Computed values

We ran r2SCAN meta-GGA on Pd3Au4 (No. 12) and found that its shear modulus is 43 GPa and its Young's modulus is 118 GPa.

When Sc3HfTc2Al2 (Pn-3m) is calculated with r2SCAN meta-GGA, the shear modulus is 52 GPa and the Young's modulus is 138 GPa.

When CsZn2SnP3 (No. 131) is calculated with r2SCAN meta-GGA, the shear modulus is 27 GPa and the Young's modulus is 69 GPa.

We ran r2SCAN meta-GGA on LiBe2AlGe4S8Cl8 (No. 5) and found that its shear modulus is 8 GPa and its Young's modulus is 18 GPa.

We ran r2SCAN+U on V2SiO4 (Pmma) and found that its shear modulus is 99 GPa and its Young's modulus is 254 GPa.

We ran r2SCAN+U on Cd2NiMnO4 (No. 13) and found that its shear modulus is 64 GPa and its Young's modulus is 169 GPa.

We ran r2SCAN+rVV10 on Li3ScTiV3Co5Ge5 (No. 44) and found that its shear modulus is 101 GPa and its Young's modulus is 250 GPa.

We ran r2SCAN+rVV10 on InGa2Al2Sb5 (C2) and found that its shear modulus is 31 GPa and its Young's modulus is 78 GPa.

We ran r2SCAN+rVV10 on Ba6O (No. 148) and found that its shear modulus is 6 GPa and its Young's modulus is 15 GPa.

We ran r2SCAN+rVV10 on RbInP (C2/m) and found that its shear modulus is 22 GPa and its Young's modulus is 53 GPa.

When AgSi4As3 (P-43m) is calculated with r2SCAN meta-GGA, the shear modulus is 25.3 GPa and the Young's modulus is 67.3 GPa.

When BaPd3Sb4 (Cmcm) is calculated with r2SCAN meta-GGA, the shear modulus is 14 GPa and the Young's modulus is 41 GPa.

We ran r2SCAN meta-GGA on Ca3InO2 (No. 194) and found that its shear modulus is 48 GPa and its Young's modulus is 118 GPa.

When Fe3O4 (No. 76) is calculated with r2SCAN+U, the shear modulus is 68 GPa and the Young's modulus is 183 GPa. In experiments on Fe3O4 (magnetite, Fd-3m), the Young's modulus is 219 GPa (mineral average). In experiments on Fe3O4 (magnetite, inverse spinel, Fd-3m), the shear modulus is 60.3 GPa (single crystal, VRH average from single-crystal constants, GHz ultrasonic interferometry).

When Pt2MoO4 (No. 13) is calculated with r2SCAN meta-GGA, the shear modulus is 63 GPa and the Young's modulus is 165 GPa.

We ran r2SCAN meta-GGA on Sc2ZnGa3Al9Si (No. 47) and found that its shear modulus is 42 GPa and its Young's modulus is 110 GPa.

We ran r2SCAN meta-GGA on IrAlGe (No. 216) and found that its shear modulus is 27 GPa and its Young's modulus is 76 GPa.

When WC-type ZrS is calculated with r2SCAN+rVV10, the shear modulus is 94 GPa and the Young's modulus is 235 GPa.

We ran r2SCAN+rVV10 on AlSi2P (R3m) and found that its shear modulus is 58 GPa and its Young's modulus is 145 GPa.

When Tl2Pb2Cu2GeSiO8 (P-1) is calculated with r2SCAN+U, the shear modulus is 12 GPa and the Young's modulus is 30 GPa.

When Rb2Ni3SbO8 (No. 2) is calculated with r2SCAN+U, the shear modulus is 34 GPa and the Young's modulus is 90 GPa.

When TaWC2 (P-6m2) is calculated with r2SCAN meta-GGA, the shear modulus is 220 GPa and the Young's modulus is 544 GPa.

When Hf3ZrO (No. 8) is calculated with r2SCAN meta-GGA, the shear modulus is 64 GPa and the Young's modulus is 166 GPa.

We ran r2SCAN+U on VB2O4 (No. 9) and found that its shear modulus is 92 GPa and its Young's modulus is 233 GPa.